First-principles data

transition-state theory on r2SCAN+rVV10 run on bare Ru(0001), reaction Ru(chd)(CO)3 → Ru(chd)(CO)2* + CO* (Ru(chd)(CO)3 = tricarbonyl(1,3-cyclohexadiene)ruthenium) at a full inhibitor layer of trimethoxy(propyl)silane (bound by Si(nPr)(OMe)3 → SiC6H15O3* + ½ H2; 1.9 per nm²), 1.57 nm² cell, gas at 10 Pa (remark: not checked against measurements; from a constrained structure, not a true saddle; the inhibitors move aside, over an unknown barrier; the rate leaves out the wait in a deeper state, so may be far too fast; the top may be a constrained point on the way into the layer; with estimated vibrations) finished: kB T² d ln k/dT for the reaction from the adsorbed state at 250 °C = 1.32 eV, log10 of the prefactor of the reaction from the adsorbed state in s⁻¹ at 250 °C = 12.1, log10 of the rate constant from the adsorbed state in s⁻¹ at 250 °C = -0.6, log10 of the backward rate constant (s⁻¹) at 250 °C = -17.7, log10 of the reactive sticking coefficient at 250 °C = -13.0
transition-state theory on optB88-vdW//r2SCAN+rVV10 run on a-Si₃N₄ surface bearing 4.3 NH₂ groups and 4.3 NH groups per nm², reaction [C2H3O2]* + Ru(cymene)(chd) → [C2H3O2]Ru(cymene)* + chd (Ru(cymene)(chd) = (1,3-cyclohexadiene)(p-cymene)ruthenium) at a full inhibitor layer of acetic acid (bound by AcOH + NH2* → C2H3O2* + NH3; 4.3 per nm²), 1.16 nm² cell, gas at 10 Pa (remark: not checked against measurements; from a constrained structure, not a true saddle; its edge-sharing tetrahedra may be unusually reactive; one patch of a glass that a learned potential made; the slab has a lower form; the true top may be higher; with estimated vibrations) finished: kB T² d ln k/dT for the reaction from the adsorbed state at 250 °C = 3.32 eV, log10 of the rate constant from the adsorbed state in s⁻¹ at 250 °C = -17.7, log10 of the reactive sticking coefficient at 250 °C = -25.9
transition-state theory on r2SCAN+rVV10 run on bare W(110), reaction Ta(NMe2)5 → Ta(NMe2)4* + NMe2* (Ta(NMe2)5 = pentakis(dimethylamido)tantalum) at a full inhibitor layer of butanethiol (bound by BuSH → C4H9* + S* + ½ H2; 2.7 per nm²), less one molecule per cell,, 1.48 nm² cell, gas at 10 Pa (remark: not checked against measurements; from a constrained structure, not a true saddle; the inhibitors move aside, over an unknown barrier; with estimated vibrations) finished: kB T² d ln k/dT for the reaction from the adsorbed state at 250 °C = 1.11 eV, log10 of the prefactor of the reaction from the adsorbed state in s⁻¹ at 250 °C = 9.6, log10 of the rate constant from the adsorbed state in s⁻¹ at 250 °C = -1.1, log₁₀ of the forward reaction rate per surface site (s⁻¹) at 250 °C, back reaction ignored = -5.9
transition-state theory on r2SCAN+rVV10 run on a-SiO₂ (4.1 OH/nm²), reaction [CHO2]* + MoCl5 → Cl* + [CHO2]MoCl4 at a full inhibitor layer of HCOOH (bound by HCOOH + OH* → CHO2* + H2O; 4.1 per nm²), 1.45 nm² cell, gas at 10 Pa (remark: not checked against measurements; an unconfirmed saddle; one patch of a glass that a learned potential made; the slab has a lower form; with estimated vibrations) finished: kB T² d ln k/dT for the reaction from the adsorbed state at 400 °C = 1.25 eV, log10 of the prefactor of the reaction from the adsorbed state in s⁻¹ at 400 °C = 13.2, log10 of the rate constant from the adsorbed state in s⁻¹ at 400 °C = 3.8, log10 of the backward rate constant (s⁻¹) at 400 °C = 7.2, log10 of the reactive sticking coefficient at 400 °C = -7.1
transition-state theory on r2SCAN+rVV10 run on amorphous Al2O3 with 7.2 OH per nm², reaction C4H10O3P* + H2 → BuPO3H2 + H* at a full inhibitor layer of butylphosphonic acid (bound by BuPO3H2 + OH* → PC4H10O3* + H2O; 5.4 per nm²), 1.11 nm² cell, gas at 10 Pa (remark: this method missed its lab check on layers' densities and losses; a higher saddle may lie on the way; one patch of a glass that a learned potential made; the reference surface relaxed to a lower form; the slab has a lower form) finished: kB T² d ln k/dT for the reaction from the adsorbed state at 250 °C = 1.86 eV, log10 of the prefactor of the reaction from the adsorbed state in s⁻¹ at 250 °C = 10.5, log10 of the rate constant from the adsorbed state in s⁻¹ at 250 °C = -7.5, log10 of the backward rate constant (s⁻¹) at 250 °C = 11.6, log10 of the reactive sticking coefficient at 250 °C = -20.7
transition-state theory on rev-vdW-DF2//r2SCAN+rVV10 run on clean NiSi(010) (Pnma setting, b the shortest axis), reaction HfCl4 → HfCl3* + Cl* at a full inhibitor layer of aniline (bound by aniline → C6H6N* + H*; 2.7 per nm²), less one molecule per cell,, 1.13 nm² cell, gas at 10 Pa (remark: not checked against measurements; other bonds change too; the slab has a lower form; with estimated vibrations) finished: kB T² d ln k/dT for the reaction from the adsorbed state at 250 °C = 0.31 eV, log10 of the rate constant from the adsorbed state in s⁻¹ at 250 °C = 10.1, log10 of the backward rate constant (s⁻¹) at 250 °C = 12.3, log₁₀ of the forward reaction rate per surface site (s⁻¹) at 250 °C, back reaction ignored = 4.1
transition-state theory on r2SCAN+rVV10 run on clean TiN(100), reaction HfCp(NMe2)3 → Hf(C5H5)(NMe2)2* + NMe2* (HfCp(NMe2)3 = (cyclopentadienyl)tris(dimethylamido)hafnium), 1.16 nm² cell, gas at 10 Pa (remark: this method missed its lab check on sticking probabilities; a higher saddle may lie on the way; crowded by its periodic images) finished: kB T² d ln k/dT for the reaction from the adsorbed state at 250 °C = 0.87 eV, log10 of the prefactor of the reaction from the adsorbed state in s⁻¹ at 250 °C = 12.7, log10 of the rate constant from the adsorbed state in s⁻¹ at 250 °C = 4.3, log10 of the backward rate constant (s⁻¹) at 250 °C = 2.1, log₁₀ of the forward reaction rate per surface site (s⁻¹) at 250 °C, back reaction ignored = 3.8
transition-state theory on optB88-vdW//r2SCAN+rVV10 run on a-HfO₂ (6.7 OH/nm²), reaction OH* + BuCCH → C6H9* + H2O (BuCCH = 1-hexyne), 1.19 nm² cell, gas at 10 Pa (remark: r2SCAN+rVV10 missed its lab check on sticking probabilities; one patch of a glass that a learned potential made) finished: kB T² d ln k/dT for the reaction from the adsorbed state at 250 °C = 1.02 eV, log10 of the rate constant from the adsorbed state in s⁻¹ at 250 °C = 2.5, log10 of the backward rate constant (s⁻¹) at 250 °C = 10.8, log10 of the reactive sticking coefficient at 250 °C = -6.8
transition-state theory on r2SCAN+rVV10 run on Cu (111), bare, reaction HfCp(NMe2)3 → C11H22HfN3* + H* (by C-H scission; HfCp(NMe2)3 = (cyclopentadienyl)tris(dimethylamido)hafnium) at a full inhibitor layer of pyridine (bound by pyridine → C5H4N* + ½ H2; 4.7 per nm²), 1.48 nm² cell, gas at 10 Pa (remark: not checked against measurements; the inhibitors move aside, over an unknown barrier; with estimated vibrations) finished: kB T² d ln k/dT for the reaction from the adsorbed state at 250 °C = 2.51 eV, log10 of the prefactor of the reaction from the adsorbed state in s⁻¹ at 250 °C = 12.7, log10 of the rate constant from the adsorbed state in s⁻¹ at 250 °C = -11.5, log10 of the reactive sticking coefficient at 250 °C = -25.4
transition-state theory on optB88-vdW//r2SCAN+rVV10 run on Mo (110), bare, reaction MoCl5 → MoCl4* + Cl* at a full inhibitor layer of trimethylamine (bound by NMe3 → C3H8N* + ½ H2; 3.3 per nm²), 1.54 nm² cell, gas at 10 Pa (remark: not checked against measurements; the inhibitors move aside, over an unknown barrier; with estimated vibrations) finished: kB T² d ln k/dT for the reaction from the adsorbed state at 400 °C = 0.09 eV, log10 of the rate constant from the adsorbed state in s⁻¹ at 400 °C = 12.5, log10 of the backward rate constant (s⁻¹) at 400 °C = 11.1, log₁₀ of the forward reaction rate per surface site (s⁻¹) at 400 °C, back reaction ignored = 4.1